- β-silicon nitride (space group P6<sub>3</sub>/m), Si<sub>N</sub>–Ti<sub>Si</sub>, charge +3, Cs symmetry: HSE06 at r2SCAN's lattice ⟨d(Si–N)⟩ over 3 N neighbors of the defect Si 1.711 angstrom